Computed values

formula; symmetry; case; theory; result; measured
hexagonal AlIn₃O₆; P-6m2; -0.8% [11-20] uniaxial strain; HSE06; "calculated smallest direct gap 3.253 eV; energy relative to the unstrained cell 0.438 meV/atom; uniaxial stress, positive in tension -1.311 GPa"; -
tetragonal MgNaAsO₄; I-4; -; HSE06; calculated smallest direct gap 6.048 eV; -
trigonal CaSrNI; P-3m1; (0001) plane strained biaxially by -1.5%; HSE06; calculated smallest direct gap 3.113 eV; -
tetragonal B₂PSb; P-4m2; -; PBEsol; calculated smallest direct gap 0.653 eV; -
Pb3Zn2S2Se3; R3m; on the lattice of Pb3Sn2S2Se3; HSE06; calculated smallest direct gap 1.027 eV; -
monoclinic IrAlLi₂O₄; P2/m; -; DSH; calculated smallest direct gap 5.221 eV; -
orthorhombic SnCs₂BrCl₃I₂; Fmm2; (100) plane strained biaxially by +2%; HSE06; calculated smallest direct gap 1.882 eV; -
tetragonal zinc silicate (Zn₂SiO₄); I-42m; pressure: 3 GPa; HSEsol; calculated smallest direct gap 5.127 eV; Zn2SiO4 (willemite, R-3) at ambient pressure: band gap 5.4 eV